Within r²SCAN, Mg on Ga's site in beta-Ga2O3 (space group C2/m) (charge -1, on the Ga site with 6 O at 1.94 to 2.07 Å, atom: Ga with 6 O at 1.90 to 2.11 Å, 3.0 Å from the defect) is found to have a Bader charge of Ga (ground state) of 1.99 e and a change in the Bader charge of Ga (from the perfect crystal) of -0.01 e.
A gallium antisite on the zinc site neighboring oxygen-site nitrogen in monoclinic IGZO (space group P2/m, #10) (row-ordered Ga/Zn, charge state 0, at the O site coordinated by 2 Ga (1.89–1.90 Å) and 2 Zn (1.99–2.34 Å)) was studied in r²SCAN, where its Bader charge of Ga (one atom 1.0 Å from the defect's centre) equals 1.90 e, its Bader charge of O (mean over 3 atoms 2.2 Å from the defect's centre) equals -1.32 e, its Bader charge of Ga (mean over 2 atoms 2.4 Å from the defect's centre) equals 1.82 e, its Bader charge of Zn (one atom 2.4 Å from the defect's centre) equals 1.26 e, its Bader charge of O (one atom 3.0 Å from the defect's centre) equals -1.29 e and its Bader charge of O (mean over 2 atoms 3.4 Å from the defect's centre) equals -1.30 e.
Nitrogen-site arsenic neighboring the hydrogen interstitial in wurtzite gallium(III) nitride (net charge -1 e) was studied in r²SCAN, where its Bader charge of Ga (one atom 4.4 Å from the defect's centre) equals 1.61 e.